Calculated properties

In5LiTe8 (P-42m) was studied in r2SCAN+rVV10, where its formation energy equals -0.51 eV/atom. Within DFT (r2SCAN), Mg5Na4Se5Cl4 (Pmmn) is found to have a formation energy of -1.73 eV/atom. Within DFT (r2SCAN), Sn3Mg5Sr (Amm2) is found to have a formation energy of -0.34 eV/atom. SnLi (Pm-3m) was studied in DFT (r2SCAN), where its formation energy equals -0.30 eV/atom. In experiments on SnLi (ζ), the formation enthalpy is -70.2 kJ/mol. Within r2SCAN+rVV10, β-hafnium nitride bromide is found to have a formation energy of -1.95 eV/atom. RbHgF3 (Cmce) was studied in DFT (r2SCAN), where its formation energy equals -2.12 eV/atom. Within r2SCAN+rVV10, tripotassium vanadate (I-43m) is found to have a formation energy of -2.34 eV/atom. BiAlTe (R-3m) was studied in r2SCAN+D4, where its formation energy equals -0.25 eV/atom. SnInAgS4 (Imma) was studied in DFT (r2SCAN), where its formation energy equals -0.56 eV/atom. Pb2SeI2 (R-3m) was studied in r2SCAN+rVV10, where its formation energy equals -0.70 eV/atom. GaSr6Ge (P-6) was studied in DFT (r2SCAN), where its formation energy equals -0.33 eV/atom. Within r2SCAN+U, VLiO2 (I41/amd) is found to have a formation energy of -2.46 eV/atom. ScTaOs2 (Fm-3m) was studied in DFT-PBEsol, where its formation energy equals -0.51 eV/atom. Within DFT (r2SCAN), magnesium orthotitanate (Imma) is found to have a formation energy of -3.14 eV/atom. In experiments on Mg2TiO4 (Fd-3m), the formation enthalpy is -2165 kJ/mol, or -3.2056 eV/atom (298 K). NaLaPd4 (F-43m) was studied in DFT (r2SCAN), where its formation energy equals -0.63 eV/atom. Within r2SCAN+D4, Hg7Br4 (P2/m) is found to have a formation energy of -0.32 eV/atom. Within r2SCAN+rVV10, GeBrF5 (C2/c) is found to have a formation energy of -1.96 eV/atom. CsAgBrCl (P4/nmm) was studied in r2SCAN+rVV10, where its formation energy equals -1.37 eV/atom. NaCs2BP2 (C2/m) was studied in r2SCAN+rVV10, where its formation energy equals -0.56 eV/atom. BaPr2Zn4S8 (P2/m) was studied in DFT (r2SCAN), where its formation energy equals -1.51 eV/atom. Be2P2O7 (C2/m) was studied in r2SCAN+rVV10, where its formation energy equals -2.64 eV/atom. BrF3 (Cmc21) was studied in r2SCAN+rVV10, where its formation energy equals -0.96 eV/atom. Within DFT (r2SCAN), Cd2Ti3 (I4/mmm) is found to have a formation energy of -0.04 eV/atom. Within DFT (r2SCAN), praseodymium aluminum garnet (Al5Pr3O12) is found to have a formation energy of -3.47 eV/atom. Within r2SCAN+rVV10, Mo3NaTe9 (Cm) is found to have a formation energy of -0.27 eV/atom. ScCN2F (Pmmm) was studied in hybrid DFT (HSE06), where its formation energy equals -1.67 eV/atom. Within DFT (r2SCAN), Ti2Ca2BaH14 (I4/mmm) is found to have a formation energy of -0.58 eV/atom. Within DFT (r2SCAN), WNaO3 (Im-3) is found to have a formation energy of -2.29 eV/atom. ThGeSiN4 (I-4) was studied in DFT (r2SCAN), where its formation energy equals -1.02 eV/atom. Zn8CdMo (P-3m1) was studied in DFT (r2SCAN), where its formation energy equals 0.04 eV/atom. LiZnSb (F-43m) was studied in hybrid DFT (HSE06), where its formation energy equals -0.46 eV/atom. VTaBaO6 (Pc) was studied in DFT (r2SCAN), where its formation energy equals -3.03 eV/atom.